First-principles data

We ran r2SCAN+rVV10 on monoclinic MgGa2Cl8 (#15) and found that its splitting of the top two valence bands is 0.00 eV. We ran DFT (r2SCAN) on orthorhombic RbLiHfO3 (#63) and found that its splitting of the top two valence bands is 0.00 eV. We ran DFT (r2SCAN) on triclinic Ba3P4O13 (#1) and found that its splitting of the top two valence bands is 0.09 eV. When cubic Zr3Pt3Sb4 (#220) is calculated with DFT (r2SCAN), the splitting of the top two valence bands is 0.00 eV. When monoclinic RbNaScF5 (#15) is calculated with DFT (r2SCAN), the splitting of the top two valence bands is 0.00 eV. When hexagonal CsTbS2 (#194) is calculated with r2SCAN+rVV10, the splitting of the top two valence bands is 0.00 eV. We ran r2SCAN+rVV10 on Rb2KAt3 (P-3m1) and found that its splitting of the top two valence bands is 0.00 eV. We ran DFT (r2SCAN) on tetragonal Lu2MoO6 (#142) and found that its splitting of the top two valence bands is 0.00 eV. We ran r2SCAN+rVV10 on triclinic C12H20OS4 (#2) and found that its splitting of the top two valence bands is 0.00 eV. When rhombohedral ordered Na0.5Li0.5GeCl3 (#146) is calculated with r2SCAN+rVV10, the splitting of the top two valence bands is 0.56 eV. When TlZnBe3F9 (P-6c2) is calculated with DFT (r2SCAN), the splitting of the top two valence bands is 0.00 eV. When orthorhombic RbBF4 (#63) is calculated with DFT (r2SCAN), the splitting of the top two valence bands is 0.00 eV. When PdSe6Cl2 (P21/c) is calculated with r2SCAN+rVV10, the splitting of the top two valence bands is 0.00 eV. We ran DFT (r2SCAN) on Rb2GeF6 (P-3m1) and found that its splitting of the top two valence bands is 0.00 eV. When C22H24O4S2 (P-1) is calculated with r2SCAN+rVV10, the splitting of the top two valence bands is 0.33 eV. When C10H6Cl2N2O2 (P21/c) is calculated with r2SCAN+rVV10, the splitting of the top two valence bands is 0.00 eV. When orthorhombic K2NaLuP2 (#72) is calculated with r2SCAN+rVV10, the splitting of the top two valence bands is 0.54 eV. We ran r2SCAN+rVV10 on orthorhombic Ag2Te2O5 (#46) and found that its splitting of the top two valence bands is 0.29 eV. We ran DFT (r2SCAN) on rhombohedral CaBi2SnO6 (#146) and found that its splitting of the top two valence bands is 0.18 eV. When rhombohedral RbSmTe2 (#166) is calculated with r2SCAN+rVV10, the splitting of the top two valence bands is 0.00 eV. When rhombohedral Li3YTe3 (#148) is calculated with r2SCAN+rVV10, the splitting of the top two valence bands is 0.09 eV. When Li2InSbBr6 (R-3) is calculated with r2SCAN+rVV10, the splitting of the top two valence bands is 1.68 eV. We ran r2SCAN+rVV10 on monoclinic Ba2SnTe4 (#14) and found that its splitting of the top two valence bands is 0.16 eV. When trigonal Rb3Li2TiF9 (#164) is calculated with DFT (r2SCAN), the splitting of the top two valence bands is 0.00 eV. We ran r2SCAN+rVV10 on orthorhombic Cs5SbS4F2 (#38) and found that its splitting of the top two valence bands is 0.03 eV. We ran DFT (r2SCAN) on orthorhombic ordered Ba0.5Ca0.5Ga2O4 (#44) and found that its splitting of the top two valence bands is 0.03 eV. When monoclinic Cs6HCl2F3 (#12) is calculated with r2SCAN+rVV10, the splitting of the top two valence bands is 2.19 eV. When monoclinic FePTe (#14) is calculated with DFT (r2SCAN), the splitting of the top two valence bands is 0.00 eV. We ran r2SCAN+rVV10 on tetragonal ordered CsMg0.5Cd0.5As (#115) and found that its splitting of the top two valence bands is 0.00 eV. We ran r2SCAN+rVV10 on C6H7NS (P-1) and found that its splitting of the top two valence bands is 0.00 eV. When triclinic Cs4In2S5 (#2) is calculated with r2SCAN+rVV10, the splitting of the top two valence bands is 0.08 eV. When orthorhombic Cs3Br2F (#63) is calculated with r2SCAN+rVV10, the splitting of the top two valence bands is 0.25 eV.